crystal; space group; case; method; remark; result
C15 TaV2; Fd-3m; -; PBEsol+DMFT; -; "largest local d moment surviving at long times in the paramagnet 0.219 Bohr magnetons; largest unscreened (instantaneous) d-shell local moment 1.870 Bohr magnetons"
alpha-AgAlO2; -; Cu(Al) defect, 1/7 substitution; PBEsol+DMFT; -; "largest local d moment surviving at long times in the paramagnet 0.731 Bohr magnetons; largest unscreened (instantaneous) d-shell local moment 0.932 Bohr magnetons"
orthorhombic WCr2BiO8; Cmmm; -; PBEsol+DMFT; -; "largest local d moment surviving at long times in the paramagnet 2.783 Bohr magnetons; largest unscreened (instantaneous) d-shell local moment 2.984 Bohr magnetons"
tetragonal Rh4Ni3Ge; I4/mmm; -; PBEsol+DMFT; -; "largest local d moment surviving at long times in the paramagnet 0.258 Bohr magnetons; largest unscreened (instantaneous) d-shell local moment 1.232 Bohr magnetons; quasiparticle mass enhancement 1/Z 1.489"
HfTi2CrC4; C2/m; (010) surface, 4.6 Å film; PBEsol+DMFT; -; "largest local d moment surviving at long times in the paramagnet 0.929 Bohr magnetons; largest unscreened (instantaneous) d-shell local moment 2.026 Bohr magnetons; quasiparticle mass enhancement 1/Z 1.201"
Fe5PtPdNi3; P4mm; (110) surface, 3.7 Å film; PBEsol+DMFT; -; "largest local d moment surviving at long times in the paramagnet 2.867 Bohr magnetons; largest unscreened (instantaneous) d-shell local moment 2.987 Bohr magnetons"
monoclinic CrWN2; Cm; P(N) defect (site 2 of 2), 1/16 substitution; PBEsol+DMFT; -; "largest local d moment surviving at long times in the paramagnet 2.276 Bohr magnetons; largest unscreened (instantaneous) d-shell local moment 2.748 Bohr magnetons"
tetragonal Co2AlSiGe2; P-4m2; -; PBEsol+DMFT; -; "largest local d moment surviving at long times in the paramagnet 0.085 Bohr magnetons; largest unscreened (instantaneous) d-shell local moment 1.305 Bohr magnetons; quasiparticle mass enhancement 1/Z 1.183"
orthorhombic Ag2CdSiS4; Pmn21; Cr(Cd) defect, 1/4 substitution; PBEsol+DMFT; -; "largest local d moment surviving at long times in the paramagnet 3.949 Bohr magnetons; largest unscreened (instantaneous) d-shell local moment 4.024 Bohr magnetons"
CaFe2Si2; I4/mmm; Al substituting for Si, 1 in 10; PBEsol+DMFT; -; "largest local d moment surviving at long times in the paramagnet 1.246 Bohr magnetons; largest unscreened (instantaneous) d-shell local moment 2.050 Bohr magnetons"
tetragonal MnAuAg; I4mm; (1 1 0) surface plane, film thickness 11.8 Å; PBEsol+DMFT; -; "largest local d moment surviving at long times in the paramagnet 4.007 Bohr magnetons; largest unscreened (instantaneous) d-shell local moment 4.066 Bohr magnetons"
rhombohedral Co5Pt2Ni; R3m; -; PBEsol+DMFT; -; "largest local d moment surviving at long times in the paramagnet 1.227 Bohr magnetons; largest unscreened (instantaneous) d-shell local moment 1.786 Bohr magnetons"
AgMnBr3; C2/m; -; PBEsol+DMFT; -; "largest local d moment surviving at long times in the paramagnet 4.860 Bohr magnetons; largest unscreened (instantaneous) d-shell local moment 4.874 Bohr magnetons"
hexagonal V2W; P63/mmc; (10-10) surface plane, film thickness 8.5 Å; PBEsol+DMFT; -; "largest local d moment surviving at long times in the paramagnet 0.429 Bohr magnetons; largest unscreened (instantaneous) d-shell local moment 2.023 Bohr magnetons; quasiparticle mass enhancement 1/Z 1.204"
Ba2ScRuO6; Fm-3m; Rb substituting for Ba, 1 in 6; PBEsol+DMFT; not the ground state; "largest local d moment surviving at long times in the paramagnet 2.152 Bohr magnetons; largest unscreened (instantaneous) d-shell local moment 2.530 Bohr magnetons"
Z-phase NbCrN; -; -; PBEsol+DMFT; -; "largest local d moment surviving at long times in the paramagnet 0.128 Bohr magnetons; largest unscreened (instantaneous) d-shell local moment 1.915 Bohr magnetons"
tetragonal Be12Fe; I4/mmm; Pt(Fe) defect, 1/4 substitution; PBEsol+DMFT; -; "largest local d moment surviving at long times in the paramagnet 0.186 Bohr magnetons; largest unscreened (instantaneous) d-shell local moment 1.628 Bohr magnetons"
hexagonal Mn5Si; P-62m; (10-10) surface plane, film thickness 3.7 Å; PBEsol+DMFT; -; "largest local d moment surviving at long times in the paramagnet 3.319 Bohr magnetons; largest unscreened (instantaneous) d-shell local moment 3.517 Bohr magnetons"
hexagonal Zr6FeAs2; P-62m; Sn(As) defect, 1/6 substitution; PBEsol+DMFT; -; "largest local d moment surviving at long times in the paramagnet 0.337 Bohr magnetons; largest unscreened (instantaneous) d-shell local moment 1.790 Bohr magnetons"
tetragonal Mn4CuAl5; P4/mmm; Va(Cu)× defect, 40-atom supercell; PBEsol+DMFT; -; "largest local d moment surviving at long times in the paramagnet 2.629 Bohr magnetons; largest unscreened (instantaneous) d-shell local moment 3.000 Bohr magnetons"
tetragonal Ti3Fe2Pd; P4/mmm; -; PBEsol+DMFT; -; "largest local d moment surviving at long times in the paramagnet 0.167 Bohr magnetons; largest unscreened (instantaneous) d-shell local moment 1.686 Bohr magnetons; quasiparticle mass enhancement 1/Z 1.238"
trigonal CaInVF6; P312; -; PBEsol+DMFT; -; "largest local d moment surviving at long times in the paramagnet 1.964 Bohr magnetons; largest unscreened (instantaneous) d-shell local moment 2.082 Bohr magnetons"
monoclinic LaCrOSe2; C2/m; -; PBEsol+DMFT; -; "largest local d moment surviving at long times in the paramagnet 3.343 Bohr magnetons; largest unscreened (instantaneous) d-shell local moment 3.549 Bohr magnetons"
orthorhombic LaCrS3; Pnma; (0 1 0) surface plane, film thickness 3.8 Å; PBEsol+DMFT; -; "largest local d moment surviving at long times in the paramagnet 2.762 Bohr magnetons; largest unscreened (instantaneous) d-shell local moment 3.103 Bohr magnetons"
orthorhombic FeNi5; Cmmm; (0 1 0) surface plane, film thickness 15.6 Å; PBEsol+DMFT; -; "largest local d moment surviving at long times in the paramagnet 2.486 Bohr magnetons; largest unscreened (instantaneous) d-shell local moment 2.723 Bohr magnetons"
tetragonal LaNiSb2; P4/nmm; -; PBEsol+DMFT; -; "largest local d moment surviving at long times in the paramagnet 0.072 Bohr magnetons; largest unscreened (instantaneous) d-shell local moment 0.956 Bohr magnetons"
LaVNiP2; I-4m2; neutral P vacancy, 25-atom cell; PBEsol+DMFT; -; "largest local d moment surviving at long times in the paramagnet 1.697 Bohr magnetons; largest unscreened (instantaneous) d-shell local moment 2.456 Bohr magnetons"
Y4Ru2Ag; -; film with its surfaces parallel to the (0001) planes, roughly 8 angstroms thick, using the ordered phase's crystallographic axes; PBEsol+DMFT; -; "largest local d moment surviving at long times in the paramagnet 0.056 Bohr magnetons; largest unscreened (instantaneous) d-shell local moment 1.454 Bohr magnetons; quasiparticle mass enhancement 1/Z 1.038"
tetragonal Ta2CrPd9; P4/mmm; -; PBEsol+DMFT; -; "largest local d moment surviving at long times in the paramagnet 4.431 Bohr magnetons; largest unscreened (instantaneous) d-shell local moment 4.500 Bohr magnetons"
rhombohedral InCrO2; R-3m; Ni(Cr) defect, 1/7 substitution; PBEsol+DMFT; -; "largest local d moment surviving at long times in the paramagnet 2.914 Bohr magnetons; largest unscreened (instantaneous) d-shell local moment 3.062 Bohr magnetons"
monoclinic FeNi4Al; C2/m; (1 0 0) surface plane, film thickness 15.2 Å; PBEsol+DMFT; -; "largest local d moment surviving at long times in the paramagnet 2.221 Bohr magnetons; largest unscreened (instantaneous) d-shell local moment 2.557 Bohr magnetons"
Nb3WMo8; Immm; -; PBEsol+DMFT; -; "largest local d moment surviving at long times in the paramagnet 0.067 Bohr magnetons; largest unscreened (instantaneous) d-shell local moment 1.746 Bohr magnetons; quasiparticle mass enhancement 1/Z 1.082"